{"compound": "dolomite-type SrSn(BO₃)₂", "space_group": "No. 148", "method": "r²SCAN+U ΔSCF, scaled to measurement", "est. first 4f-to-5d transition energy of Ce(III) in absorption [eV]": 3.99}
{"compound": "Co7Ni2", "space_group": "P-31m", "system": "dilute Rh solute", "method": "r2SCAN", "ΔH_sol(Rh) [eV]": -0.03, "E_sol(Rh) at the solubility limit [eV]": 0.04, "ΔV per Rh atom [Å³]": 4.5}
{"compound": "MgZnTi2O6", "space_group": "R3", "method": "TASK", "calculated min. direct gap minus E_g (TASK mGGA) [eV]": 0.06}
{"compound": "CaPdSn₂ intermetallic", "space_group": "No. 63", "method": "r2SCAN", "mean atomic volume [A^3/atom]": 23.2}